{"compound": "Fe3Sn", "space_group": "P63/mmc", "system": "(10-10) surface, 13.9 Å film", "method": "PBEsol", "calculated band gap [eV]": 0.0}
{"compound": "Zr6CuTe2", "space_group": "P-62m", "system": "(10-10) surface, 6.6 Å film", "method": "PBEsol", "calculated band gap [eV]": 0.0}
{"compound": "Hf4GaC2Te", "space_group": "Amm2, #38", "method": "N12", "calculated band gap [eV]": 0.0}
{"compound": "PbSn3Se4", "space_group": "Cmmm, #65", "method": "SG4", "calculated band gap [eV]": 0.0}
{"compound": "ZnCd2Hg2Se2Te3", "space_group": "Cm", "method": "HSE06", "calculated band gap [eV]": 0.8}
{"compound": "CaSc2Pd2", "space_group": "P4/mbm", "system": "(100) surface, 3.9 Å film", "method": "HSE06", "calculated band gap [eV]": 0.0}
{"compound": "Ga2SeS", "space_group": "R3m, #160", "system": "ultrathin sheet, 1-layer-thick film", "method": "HSE06@PBE", "calculated band gap [eV]": 3.1}
{"compound": "La2AgF8", "space_group": "C2/m", "system": "(010) surface, 11.3 Å film", "method": "HSE06", "calculated band gap [eV]": 0.0}
{"compound": "Pd2CuAl(100) surface", "space_group": "I4/mmm, #139", "system": "10.0 Å thick layer", "method": "PBEsol", "calculated band gap [eV]": 0.0}
{"compound": "TaSe2", "space_group": "R-3m", "system": "sheet, 2 layers", "measured": "bulk TaSe2 (2H, P63/mmc): band gap = 0 eV (a metal, no gap)", "method": "HSEsol", "calculated band gap [eV]": 0.0}
{"compound": "Sr2PtH6", "space_group": "Cmce, #64", "method": "vdW-DF2", "calculated band gap [eV]": 1.5}
{"compound": "InGaSSe", "space_group": "P2/m", "system": "(100) surface, 9.4 Å film", "method": "HSE06", "calculated band gap [eV]": 0.0}